[WC] Ca2MgZnBi4 (I-4m2) (remark: doubtful): electronic density of states near the Fermi level (within about 0.4 eV) = 0.182 states/eV per atom
[rVV10] WTiMo2S8 (Imm2), neutral S-on-Mo antisite, 24-atom cell: electronic density of states near the Fermi level (within about 0.4 eV) = 0.439 states/eV per atom
[HSE] LaTiPO (P4/nmm), Se substituting for P, 1 in 8: electronic density of states near the Fermi level (within about 0.4 eV) = 0.298 states/eV per atom
[GGA-PBEsol] yttrium tetraboride (YB4) (P4/mbm), substitutional sulfur on the boron site (S_B) (site 2 of 3), 3.12% S doping: electronic density of states near the Fermi level (within about 0.4 eV) = 0.136 states/eV per atom
[HSE] indium monoselenide (InSe) (Pmmn), substitutional cadmium on the indium site (Cd_In) (6-fold site), on 1 of 12 sublattice sites: electronic density of states near the Fermi level (within about 0.4 eV) = 0.104 states/eV per atom
[optPBE-vdW] TiRhAs (Pnma), substitutional zirconium on the titanium site (Zr_Ti), 25% Zr doping (remark: doubtful: the average over energy may be far from the value at the Fermi level itself, and can even change the other way): electronic density of states near the Fermi level (within about 0.4 eV) = 0.453 states/eV per atom
[TM] Ti5Ge2Si (Fmmm), substitutional bismuth on the silicon site (Bi_Si), on 1 of 4 sublattice sites: electronic density of states near the Fermi level (within about 0.4 eV) = 1.050 states/eV per atom
[HSE12s] CaCu2P2 (I4/mmm): electronic density of states near the Fermi level (within about 0.4 eV) = 0.168 states/eV per atom
[GGA-PBEsol] A15 V3Sn (Pm-3n), Ag substituting for V, 1 in 24: electronic density of states near the Fermi level (within about 0.4 eV) = 1.115 states/eV per atom
[HISS] Ca3PtZn8 (R-3m), substitutional copper on the zinc site (Cu_Zn) (6-fold site), on 1 of 32 sublattice sites: electronic density of states near the Fermi level (within about 0.4 eV) = 0.347 states/eV per atom
[vdW-DF3-opt2] MgY3Zn4 (R-3m): electronic density of states near the Fermi level (within about 0.4 eV) = 0.646 states/eV per atom
[HSE] Sc6PtBi2 (P31m), neutral scandium self-interstitial (Sc_i), 27-site supercell: electronic density of states near the Fermi level (within about 0.4 eV) = 0.629 states/eV per atom
[GGA-PBEsol] fluorite-type cobalt disilicide, substitutional cadmium on the silicon site (Cd_Si), 6.25% Cd doping: electronic density of states near the Fermi level (within about 0.4 eV) = 0.438 states/eV per atom
[MS-PBEl] IrNiCu2Al4 (Cmm2): electronic density of states near the Fermi level (within about 0.4 eV) = 0.280 states/eV per atom
[HISS] Ta2NbWC3 (R3m), substitutional titanium on the niobium site (Ti_Nb), on 1 of 4 sublattice sites: electronic density of states near the Fermi level (within about 0.4 eV) = 0.272 states/eV per atom
[BEEF-vdW] W2Ir3Co3 (P-6m2), neutral iridium-on-cobalt antisite defect (Ir_Co), 24-site supercell: electronic density of states near the Fermi level (within about 0.4 eV) = 0.689 states/eV per atom, electron spin polarization in an energy window around EF = 2.54 %, largest atomic spin magnetic moment = 0.704 μB
[HSE] La5Co2Te (Fmmm), substitutional selenium on the tellurium site (Se_Te), on 1 of 4 sublattice sites (remark: doubtful: this method may have relaxed the cell to another structure than the given one): electronic density of states near the Fermi level (within about 0.4 eV) = 0.739 states/eV per atom
[r²SCAN] Ag5In3 (Cmmm), Pt substituting for Ag (site 1 of 3), 1 in 20: electronic density of states near the Fermi level (within about 0.4 eV) = 0.308 states/eV per atom
[optB86b-vdW] TiTaWRu (P4mm), substitutional hafnium on the titanium site (Hf_Ti), on 1 of 8 sublattice sites: electronic density of states near the Fermi level (within about 0.4 eV) = 0.587 states/eV per atom
[HSE03] hafnium disilicide (HfSi2) (C2/c): electronic density of states near the Fermi level (within about 0.4 eV) = 0.228 states/eV per atom
[r²SCAN] Nb4ZnC2P (P-6m2), substitutional gold on the zinc site (Au_Zn), on 1 of 4 sublattice sites: electronic density of states near the Fermi level (within about 0.4 eV) = 0.313 states/eV per atom
[r²SCAN] V4AuC3 (P6_3/mmc), substitutional gallium on the gold site (Ga_Au), 16.7% Ga doping: electronic density of states near the Fermi level (within about 0.4 eV) = 0.575 states/eV per atom
[r2SCAN+rVV10] MoCrAs4 (Cm): electronic density of states near the Fermi level (within about 0.4 eV) = 0.433 states/eV per atom
[DFT-LDA] La2Zn2Al3 (Cmcm): electronic density of states near the Fermi level (within about 0.4 eV) = 0.613 states/eV per atom, isotropic shear modulus μ (Hill approximation) = 42.29 GPa, Young's modulus E in the Hill approximation = 105.5 GPa, Hill-averaged Poisson ratio = 0.247
[BEEF-vdW] Nb2Ru3In (P4/mmm), neutral indium-site vacancy (V_In), 24-site supercell: electronic density of states near the Fermi level (within about 0.4 eV) = 0.751 states/eV per atom
[r2SCAN+rVV10] Sr2CaZn9 (C2/m): electronic density of states near the Fermi level (within about 0.4 eV) = 0.431 states/eV per atom
[optPBE-vdW] YPdZn (P31m), substitutional scandium on the yttrium site (Sc_Y), on 1 of 9 sublattice sites: electronic density of states near the Fermi level (within about 0.4 eV) = 0.680 states/eV per atom
[optB86b-vdW] NiCu7 (P2/m): electronic density of states near the Fermi level (within about 0.4 eV) = 0.436 states/eV per atom
[HSE] Ti4GeN3 (P6_3/mmc): electronic density of states near the Fermi level (within about 0.4 eV) = 0.363 states/eV per atom, isotropic shear modulus μ (Hill approximation) = 144.7 GPa, Young's modulus E in the Hill approximation = 360.0 GPa, elastic stiffness c11 = 417.9 GPa, elastic stiffness c12 = 150.2 GPa, elastic stiffness c13 = 143.3 GPa
[vdW-DF2] Sc7P3 (P63mc), Nb substituting for Sc (site 1 of 3), 1 in 28: electronic density of states near the Fermi level (within about 0.4 eV) = 0.982 states/eV per atom
[r²SCAN] Pt3Au2 (P-3m1), neutral gold-site vacancy (V_Au), 35-site supercell: electronic density of states near the Fermi level (within about 0.4 eV) = 0.913 states/eV per atom
[r2SCAN+rVV10] Hf2ZrNi4Si4 (C2/m), neutral nickel-on-silicon antisite defect (Ni_Si) (9-fold site), 33-site supercell: electronic density of states near the Fermi level (within about 0.4 eV) = 0.463 states/eV per atom